[rVV10] Hf2NbSe6 (R-3, No. 148) (remark: without LO-TO splitting): highest optical phonon frequency at Γ = 229 cm-1
[r²SCAN] HgSnF6 (R-3) (remark: without LO-TO splitting): highest optical phonon frequency at Γ = 589 cm-1